DFT results

Q: What does MS-B86bl give for tetragonal La$_2$AgCu$_3$Al$_4$ [P-4m2, No. 115]?
A: The density of states within about 0.4 eV of the Fermi level is 0.627 states/eV per atom.

Task: estimate the DFT-PBEsol result for the $\mathrm{V_{Se}}^{×}$ defect in rhombohedral Y$_4$TeSe$_2$ [R-3m, No. 166] (28-atom supercell).
Answer: density of states within about 0.4 eV of the Fermi level 0.684 states/eV per atom

Task: estimate the DFT (LDA) result for Pb substituting for Zr in ZrTi2TaN4 [P2/m] (1 in 4).
Answer: density of states within about 0.4 eV of the Fermi level 0.410 states/eV per atom

Q: What does HSEsol give for the $\mathrm{V_{Mn}}^{×}$ defect in tetragonal RbMnP [P4/nmm, No. 129] (24-atom supercell)?
A: The density of states within about 0.4 eV of the Fermi level is 0.341 states/eV per atom and the spin polarisation near the Fermi level is 24.47 %.

Task: estimate the DFT-PBEsol result for the $\mathrm{V_{P}}^{×}$ defect (6-fold site) in hexagonal YRu$_6$P$_4$ [P-6m2, No. 187] (33-atom supercell) (remark: doubtful: the average over energy may be far from the value at the Fermi level itself, and can even change the other way).
Answer: density of states within about 0.4 eV of the Fermi level 0.606 states/eV per atom

Task: estimate the DFT-HSE06 result for the $\mathrm{Ge_{Al}}^{×}$ defect in trigonal Co$_2$Al$_2$Ge [P-3m1, No. 164] (30-atom supercell).
Answer: density of states within about 0.4 eV of the Fermi level 0.394 states/eV per atom

Q: What does HISS give for a neutral Ag-on-Al antisite (5-fold site) in BaAgAl3 [I4mm] (25-atom cell)?
A: The density of states within about 0.4 eV of the Fermi level is 0.342 states/eV per atom.

Task: estimate the DFT (LDA) result for Cd substituting for W in W2C [P-31m] (1 in 18).
Answer: density of states within about 0.4 eV of the Fermi level 0.490 states/eV per atom

Q: What does BEEF-vdW give for the $\mathrm{Pb_{Sn}}$ defect (4-fold site) in orthorhombic La$_2$Rh$_4$GaSn$_3$ [C222, No. 21] (1 out of 9)?
A: The density of states within about 0.4 eV of the Fermi level is 0.729 states/eV per atom.

Q: What does DFT-HSE06 give for the $\mathrm{Mo_{Pd}}$ defect in orthorhombic Pd$_2$B [Pnnm, No. 58] (1 out of 16)?
A: The density of states within about 0.4 eV of the Fermi level is 0.260 states/eV per atom.

Task: estimate the DFT-r2SCAN result for a neutral P interstitial in Sr2NiCuP2 [P-6m2] (24-atom cell).
Answer: density of states within about 0.4 eV of the Fermi level 0.281 states/eV per atom

Q: What does DFT-PBEsol give for Ni substituting for Co (site 2 of 3) in LuCo3 [C2/m] (1 in 27)?
A: The density of states within about 0.4 eV of the Fermi level is 1.285 states/eV per atom, the spin polarisation near the Fermi level is -54.47 %, the net spin moment of the cell is 30.5 μB and the largest spin moment on one atom is 1.477 μB.